[r²SCAN] Li2(UO2)3(P2O7)2 (space group P-1): average net Bader charge per Li atom = 0.92 e, average net Bader charge per U atom = 3.13 e, average net Bader charge per P atom = 3.89 e, average net Bader charge per O atom = -1.34 e
[r²SCAN] MgFe2RuC (magnesium iron ruthenium carbide) (space group P4/mmm): average net Bader charge per Mg atom = 1.58 e, average net Bader charge per Fe atom = 0.22 e, average net Bader charge per Ru atom = -0.65 e, average net Bader charge per C atom = -1.37 e
[r²SCAN] TiMn2Pt9 (space group P4/mmm): average net Bader charge per Ti atom = 1.70 e, average net Bader charge per Mn atom = 1.12 e, average net Bader charge per Pt atom = -0.44 e
[r²SCAN] CaMg2In2 intermetallic (space group I4/mmm): average net Bader charge per Ca atom = 1.41 e, average net Bader charge per Mg atom = 1.36 e, average net Bader charge per In atom = -2.06 e
[r²SCAN] Sc3PdPt2 intermetallic (space group P-3m1): average net Bader charge per Sc atom = 1.66 e, average net Bader charge per Pd atom = -1.24 e, average net Bader charge per Pt atom = -1.87 e
[r²SCAN] ErPt2Sn intermetallic (space group P63/mmc): average net Bader charge per Er atom = 1.77 e, average net Bader charge per Pt atom = -1.21 e, average net Bader charge per Sn atom = 0.65 e
[r²SCAN] Pr8C8Cl5 (space group P21/c): average net Bader charge per Pr atom = 1.71 e, average net Bader charge per C atom = -1.18 e, average net Bader charge per Cl atom = -0.85 e
[r2SCAN+U] Ni3Cr(PO4)4 (space group Pm): average net Bader charge per Ni atom = 1.51 e, average net Bader charge per Cr atom = 2.12 e, average net Bader charge per P atom = 3.86 e, average net Bader charge per O atom = -1.38 e